First-principles data

| formula | case | method | remark | transition-state energy relative to the separately adsorbed reactants [eV] |
|---|---|---|---|---|
| the reaction Ru(C6H6)(chd)* + O* → Ru(cyclo[CH2CHCHCHCHCH])(C6H6)* + OH* on Ru(0001) | chd: 1,3-cyclohexadiene | rev-vdW-DF2 | this method missed its lab check | 2.06 |
| Co(C2H5)Cl* + H* -> CoCl* + C2H6* on Co (0001) | - | optB88-vdW//rev-vdW-DF2 | the same calculation in rev-vdW-DF2 missed its lab check; the saddle is only one stage's, and another may be higher; DFT didn't follow the whole path | 0.67 |